TM gives CaAg2Ge2 in I4/mmm an enthalpy of formation of -0.3 eV per atom.
PET-OMAD-S (machine-learned potential) gives Zn3SbI3 in No. 6 an enthalpy of formation of -0.4 eV per atom.
PBEsol+D3(BJ) gives InGa3Al2Sb6 in C222 (remark: doubtful: it includes the strain energy of another functional's geometry) an enthalpy of formation of 0.0 eV per atom.
PET-OMAD-S (machine-learned potential) gives ZrTiVSi6 in No. 8 (remark: doubtful: it relaxed to a cell whose proportions differ from the given one's by over 8%) an enthalpy of formation of -0.4 eV per atom.
AM05 predicts that ordered Cs0.25K0.25Rb0.5NaTe in No. 107 (remark: doubtful: it includes the strain energy of another functional's geometry) has an enthalpy of formation of -1.0 eV per atom.
vdW-DF-cx gives SrCaAlNbO6 in No. 216 an enthalpy of formation of -3.3 eV per atom.
DFT (LDA) predicts that LaAu2Ga2 in No. 139 has an enthalpy of formation of -0.7 eV per atom.
DFT (PBEsol) gives LaMo2Si2N in I4/mmm an enthalpy of formation of -0.6 eV per atom.